DFT results

[DFT (PBEsol)] Li2ClI (I-42d): average electronic part of the relative permittivity = 3.026, n_∞ (orientational average) = 1.740, extraordinary minus ordinary refractive index = 0.009
[r²SCAN+rVV10] AlS (R-3m): crystal density = 2.246 g/cm3, mean distance to the closest neighbouring atom = 2.310 angstrom, a = 3.570 angstrom, c-axis length = 23.73 angstrom, avg. NN distance at the Al site (4 neighbors) = 2.378 angstrom
[r²SCAN+D4] RbLiZnS2 (C2/c), biaxially strained by +4.5% in the (100) plane: calculated VBM–CBM gap = 2.99 eV
[DFT-LDA] HfCo2Cu (P4/mmm): magnetic moment per atom = 0.13 μ_B/atom
[rigid-ion Morse (force field)] cubic CaSiO3 perovskite (Pm-3m), biaxially strained by +4.5% in the (110) plane (remark: without LO-TO splitting): maximum zone-center phonon frequency (no LO-TO splitting) = 829 1/cm
[DFT-LDA] BiSbS2O6F2 (Pm) (remark: doubtful): orientationally averaged effective hole mass (harmonic average) = 2.787 m_0
[DFT (PBEsol)] HfPd4Au (F-43m): ΔE_f = -0.44 eV/atom
[OFR2] GePb2Si2C4Sn (P1), uniaxial strain ε = +0.5% along [001]: ΔE vs. the undeformed cell = 0.211 meV per atom, uniaxial tensile stress (negative in compression) = 1.029 GPa
[PET-OMat-S (machine-learned potential)] KNaLiP (R3m): volume = 26.8 Å³ per atom
[DFT (PBEsol)] Au2In2SnSb (P-4m2): density of electronic states g(E) within roughly 0.2 eV on either side of the Fermi level = 0.399 states/eV per atom, Drude ħω_p (rms average over x, y and z) = 6.011 eV, intraband plasma energy for polarisation parallel to the basal plane = 5.989 eV, unscreened plasma frequency along c = 6.054 eV, ρ × λ (directional average) = 13.22 10⁻¹⁶ Ω m², in-plane ρλ product = 13.30 10⁻¹⁶ Ω m²
[SG4] Zr4Te3Se (C2): minimum optical phonon frequency ω_min at the Γ point (imaginary modes negative) = 93.04 1/cm
[r2SCAN meta-GGA] AlB2-type TiB2 (P6/mmm), biaxially strained by +1.2% in the (10-10) plane: c-axis length = 3.260 angstrom, crystal density = 4.426 g/cm3, mean distance to the closest neighbouring atom = 1.957 angstrom, shortest bond length from B to its first coordination sphere = 1.744 angstrom, maximum distance from B to its first-shell neighbors = 1.760 angstrom, out-of-plane strain normal to (10-10) = -0.287 %; vs measured: unstrained TiB2 (AlB2 type, P6/mmm): a = 3.03, c = 3.23 Å; unstrained TiB2 (P6/mmm): density = 4.48 g/cm³ (fiber)